Within LAK on r2SCAN geometries, an In atom (neighbours O at 2.02, 2.05, 2.10, 2.13 and 2.59 Å; nearest metal Ga at 3.15 Å; 7.07 Å from the defect) at an O vacancy holding one H (charge 0; as H on metal; the missing O was bonded to 1 In, 1 Ga and 1 Zn; nearest metals Zn at 2.3 Å, Ga at 2.4 Å, In at 2.6 Å, Ga at 2.9 Å and Zn at 3.1 Å) in amorphous InGaZnO_x (In/Ga/Zn molar ratio 1/4/1) (remark: a learned potential made the glass; this form is never the stable one in HSE06) is found to have a s contribution to the local spin moment in the PAW sphere of 0.002 electrons, an atomic p spin population (PAW sphere) of 0.001 electrons and a d-orbital spin population in the atom's PAW sphere of 0.000 electrons.